First-principles data

LDA gives InAlPSb [R3m] (under biaxial strain of -2% in the (0001) plane) a volume of 25.7 Å³/atom.
PBE predicts that GeSi3 [R3m] (+3% biaxial strain in the (0001) plane, other dimensions held) has an avg. NN distance rNN of 2.419 angstrom, a min. Ge–1NN distance of 2.456 angstrom and a longest center-to-vertex distance in the Ge coordination polyhedron of 2.467 angstrom.